According to HISS, a Ga vacancy near the interface of SiO₂ on polar Al₀.₂₅Ga₀.₇₅N (5.8 Å into the Al0.25Ga0.75N from interface 1, the metal face, (0001), of Al0.25Ga0.75N against SiO2, at a site bonded to 4 N) (remark: one site in one model; a metastable level in HSE06; the defect moves or rebonds away from this site; includes a wider rearrangement of the stack; not converged with the cell's size; an unsure charge correction; a broken-symmetry spin state; the same calculation in HSE06 missed its lab check) has a trap energy ET − EV for the +3/+1 transition, with respect to the Al₀.₂₅Ga₀.₇₅N valence band of 1.11 eV.